Calculated properties

At the GGA-PBEsol level, PbGe3SSe3 [Cm, No. 8] (-2.25% [010] uniaxial strain, lateral dimensions fixed) shows an energy relative to the unstrained cell of 4.005 meV/atom and a uniaxial stress, positive in tension of -2.559 GPa.
At the EAM (force field) level, Pd6AuCu [P4/mmm, No. 123] (-2.4% [001] uniaxial strain) shows an energy relative to the unstrained cell of 1.807 meV/atom and a uniaxial stress, positive in tension of -1.566 GPa.
At the PET-OMat-S (machine-learned potential) level, Sc2Ni2Ge3 [Cmcm] (-1.5% biaxial strain in the (001) plane, other dimensions held) shows an energy relative to the unstrained cell of 6.174 meV/atom and a mean in-plane stress, positive in tension of -4.271 GPa.
At the r²SCAN level, RuInO4 [P21/c, No. 14] (ε_biax = +3% in the (001) plane) (remark: doubtful) shows an energy relative to the unstrained cell of 15.67 meV/atom.
At the GGA-PBEsol level, FeRhNi4 [Amm2, No. 38] (ε_biax = +2% in the (001) plane) (remark: doubtful) shows an energy relative to the unstrained cell of 10.08 meV/atom.
At the PET-OMAD-S (machine-learned potential) level, Lu3Ru2Al [P4/mmm, No. 123] (ε_biax = -3.6% in the (001) plane) shows an energy relative to the unstrained cell of 25.36 meV/atom and a mean in-plane stress, positive in tension of -5.580 GPa.
At the r²SCAN level, ordered Si0.5Sn0.5 [Cm, No. 8] (ε_biax = -1% in the (001) plane) shows an energy relative to the unstrained cell of 2.401 meV/atom and a mean in-plane stress, positive in tension of -1.288 GPa.
According to PET-OMat-S (machine-learned potential), Sc3IrZn2 [I4/mmm, No. 139] (ε_biax = +1% in the (001) plane) has an energy relative to the unstrained cell of 1.525 meV/atom and a mean in-plane stress, positive in tension of 1.375 GPa.
At the MACE-MPA-0 (machine-learned potential) level, Co7Pd [P-6m2, No. 187] (ε_biax = +1% in the (10-10) plane) shows an energy relative to the unstrained cell of 2.451 meV/atom and a mean in-plane stress, positive in tension of 3.342 GPa.
According to PET-MAD-S 1.6 (machine-learned potential), BaAg2Pd [Cmcm, No. 63] (ε_biax = -0.8% in the (100) plane) has an energy relative to the unstrained cell of 0.512 meV/atom and a mean in-plane stress, positive in tension of -0.407 GPa.
At the SG4 level, AgZnNbO4 [I-4, No. 82] (ε_biax = +0.75% in the (001) plane) shows an energy relative to the unstrained cell of 0.106 meV/atom and a mean in-plane stress, positive in tension of 0.238 GPa.
At the EAM (force field) level, Ag5Cu3 [Amm2] (-0.8% uniaxial strain along [010]) shows an energy relative to the unstrained cell of 0.172 meV/atom and a uniaxial stress, positive in tension of -0.460 GPa.
According to rVV10, COTe [R3m, No. 160] (+1% [11-20] uniaxial strain) has an energy relative to the unstrained cell of 0.081 meV/atom and a uniaxial stress, positive in tension of 0.099 GPa.
At the PET-MAD-S 1.6 (machine-learned potential) level, L12 TiAl3 [Pm-3m, No. 221] (-1% [110] uniaxial strain) shows an energy relative to the unstrained cell of 0.728 meV/atom and a uniaxial stress, positive in tension of -1.604 GPa.
According to SevenNet-l3i5 (machine-learned potential), AuRhO2 [R-3m, No. 166] (+5.4% shear, axes [1-100] and [0001]) has an energy relative to the unstrained cell of 3.799 meV/atom and a shear stress of 1.717 GPa.
According to PET-OMat-S (machine-learned potential), Co3GeSi [Cmcm, No. 63] (ε_biax = -1.6% in the (001) plane) has an energy relative to the unstrained cell of 5.787 meV/atom and a mean in-plane stress, positive in tension of -4.934 GPa.